We ran BEEF-vdW on Li3In in Fm-3m (at 3 GPa) and found that its lowest Γ-point phonon frequency excluding acoustic modes (imaginary reported as negative) is 247.5 cm⁻¹.